First-principles data

tetragonal HgCd4O5(100) surface in I4/m, #87, top layer a half-occupied layer of HgO, then CdO
functional: r²SCAN
work function: 4.90 eV